Computed values

Within DFT-PBEsol, TiS2 in P42/nmc (at 8 GPa) is found to have a lowest optical phonon frequency at Γ (imaginary shown as negative) of -117.5 cm^-1. Within PET-OMat-S (machine-learned potential), Ba3SrSi8 in R32 is found to have a lowest optical phonon frequency at Γ (imaginary shown as negative) of 59.85 cm^-1. Within DFT-PBEsol, ordered CoGa₀.₅Al₀.₅ in No. 123 is found to have a lowest optical phonon frequency at Γ (imaginary shown as negative) of 195.2 cm^-1. Within DFT-PBEsol, HfZn₂Al in No. 123 is found to have a lowest optical phonon frequency at Γ (imaginary shown as negative) of 124.0 cm^-1. Within PET-OMat-S (machine-learned potential), TiTaCo₂Si₂ in No. 11 is found to have a lowest optical phonon frequency at Γ (imaginary shown as negative) of 105.9 cm^-1. Within rigid-ion Morse (force field), ZrGeSi₂O₈ in No. 82 is found to have a lowest optical phonon frequency at Γ (imaginary shown as negative) of -63.43 cm^-1. InAgTi₂O₆ in No. 121 was studied in MACE-MPA-0+D3(BJ) (machine-learned potential), where its lowest optical phonon frequency at Γ (imaginary shown as negative) equals -192.7 cm^-1. In₂Al₃AsSb₄ in No. 44 was studied in MACE-MPA-0 (machine-learned potential), where its lowest optical phonon frequency at Γ (imaginary shown as negative) equals 39.29 cm^-1. Cd₅ZnS₅Se in No. 157 was studied in DFT-PBEsol, where its lowest optical phonon frequency at Γ (imaginary shown as negative) equals 42.39 cm^-1. KAlF₄ (potassium aluminium tetrafluoride) in No. 119 was studied in PET-MAD-S 1.6 (machine-learned potential), where its lowest optical phonon frequency at Γ (imaginary shown as negative) equals -52.68 cm^-1. Within PBE+D3(BJ), HgZnS2 in P3m1 is found to have a lowest optical phonon frequency at Γ (imaginary shown as negative) of 35.10 cm^-1. Within DFT-PBEsol, Na2HCl in R-3m (+1% biaxial strain in the (0001) plane) is found to have a lowest optical phonon frequency at Γ (imaginary shown as negative) of 127.5 cm^-1, a mean electronic dielectric constant ε∞ of 2.852, an orientationally averaged refractive index in the long-wavelength limit of 1.689 and a Δn (ne − no) of -0.036. γ-lithium metaborate was studied in DFT-PBEsol, where its lowest optical phonon frequency at Γ (imaginary shown as negative) equals 305.0 cm^-1, its mean electronic dielectric constant ε∞ equals 2.968, its orientationally averaged refractive index in the long-wavelength limit equals 1.723 and its Δn (ne − no) equals 0.021. Within DFT (LDA), Ta2MoHg in Fm-3m (at 8 GPa) is found to have a lowest optical phonon frequency at Γ (imaginary shown as negative) of 127.7 cm^-1. Within PET-MAD-S 1.6 (machine-learned potential), Na₆SbBi in No. 187 is found to have a lowest optical phonon frequency at Γ (imaginary shown as negative) of 35.77 cm^-1. zinc-blende indium mononitride (-3% (001) biaxial strain) was studied in GFN1-xTB (tight binding), where its lowest optical phonon frequency at Γ (imaginary shown as negative) equals 435.5 cm^-1. Within MACE-MPA-0 (machine-learned potential), Nb₄WSi in No. 124 is found to have a lowest optical phonon frequency at Γ (imaginary shown as negative) of 60.73 cm^-1. ordered AlP₀.₂₅As₀.₇₅ in No. 160 was studied in GFN1-xTB (tight binding), where its lowest optical phonon frequency at Γ (imaginary shown as negative) equals 39.82 cm^-1. Within DFT (LDA), a 2D sheet of GeSSe (εyy = +2.4%, other strain components zero, y in-plane and ⊥ shortest lattice vector) is found to have a lowest optical phonon frequency at Γ (imaginary shown as negative) of 128.3 cm^-1. ScAl₃O₆ in No. 146 was studied in MACE-MPA-0+D3(BJ) (machine-learned potential), where its lowest optical phonon frequency at Γ (imaginary shown as negative) equals 231.1 cm^-1. Within PET-OMat-S (machine-learned potential), ordered Zr₀.₂₅Hf₀.₇₅N in No. 65 is found to have a lowest optical phonon frequency at Γ (imaginary shown as negative) of 111.3 cm^-1. Within SevenNet-l3i5 (machine-learned potential), HgZn₂O₃ in No. 8 is found to have a lowest optical phonon frequency at Γ (imaginary shown as negative) of 15.25 cm^-1. ordered Ga₀.₇₅Al₀.₂₅N in No. 156 (+3% (0001) biaxial strain) was studied in DFT-r2SCAN, where its lowest optical phonon frequency at Γ (imaginary shown as negative) equals 113.8 cm^-1. TaSi₂ (tantalum disilicide) in No. 139 was studied in PET-OMat-S (machine-learned potential), where its lowest optical phonon frequency at Γ (imaginary shown as negative) equals 258.9 cm^-1. Within MACE-MPA-0 (machine-learned potential), ordered PbS₀.₅Se₀.₅ in No. 166 is found to have a lowest optical phonon frequency at Γ (imaginary shown as negative) of 37.55 cm^-1. Within DFT-r2SCAN, a 2D sheet of TiSnSe₄ is found to have a lowest optical phonon frequency at Γ (imaginary shown as negative) of 34.11 cm^-1. BeCdZnS₃ in No. 156 was studied in DFT-PBE, where its lowest optical phonon frequency at Γ (imaginary shown as negative) equals 48.55 cm^-1, its mean electronic dielectric constant ε∞ equals 5.824 and its orientationally averaged refractive index in the long-wavelength limit equals 2.413. Within DFT-PBEsol, ordered AlP₀.₅As₀.₅ in No. 8 is found to have a lowest optical phonon frequency at Γ (imaginary shown as negative) of 74.92 cm^-1, a mean electronic dielectric constant ε∞ of 8.943 and an orientationally averaged refractive index in the long-wavelength limit of 2.990. Within PBEsol+D3, ordered GaTe₀.₅Se₀.₅ in No. 160 (-0.75% (0001) biaxial strain) is found to have a lowest optical phonon frequency at Γ (imaginary shown as negative) of 50.00 cm^-1. Within MACE-MPA-0 (machine-learned potential), a 2D sheet of ordered AlSe₀.₅S₀.₅ (+2% in-plane biaxial strain) is found to have a lowest optical phonon frequency at Γ (imaginary shown as negative) of 71.00 cm^-1. Within DFT-PBEsol, delta′-niobium(III) nitride (+3% biaxial strain parallel to (0001), zero out-of-plane strain) is found to have a lowest optical phonon frequency at Γ (imaginary shown as negative) of 141.8 cm^-1. CsNO in No. 38 was studied in DFT-PBEsol, where its lowest optical phonon frequency at Γ (imaginary shown as negative) equals 101.3 cm^-1.